First-principles data

Crystal & Space group & Method & Result \\
\hline
TiCoIn & P-62m & DFT-r2SCAN & resistivity times mean free path along worst axis 46.8 ×10⁻¹⁶ Ω m²; spin polarisation of current 13 % \\
MnTaVO6 & No. 163 & r²SCAN+U & volume 11.1 Å³ per atom \\
Eu2Ni2Br & No. 187 & DFT-r2SCAN & calculated band gap 0.00 eV \\
La2FeGaO6 & No. 14 & r²SCAN+U & elastic constant (C46) 2.7 GPa \\